Computed values

Within r²SCAN, a Ga atom (bonded to 5 O; 2.70 Å from the defect) at interstitial H (charge +1; as a hydroxyl; nearest metals Ga at 2.4 Å, Ga at 2.4 Å, Ga at 2.5 Å, Ga at 2.5 Å and Ga at 2.6 Å) in amorphous Ga<sub>2</sub>O<sub>3</sub> (a-Ga<sub>2</sub>O<sub>3</sub>) (remark: not checked against measurements; a learned potential made the glass; without the cell's charged background, about 0.2 eV higher per unit of positive charge; with the core hole its sign may differ) is found to have an initial-state Ga 1s binding-energy shift (relative to its element's mean in the defect-free film) of 0.30 eV and an initial-state Ga 1s binding-energy shift (relative to the same atom without the defect) of 0.23 eV.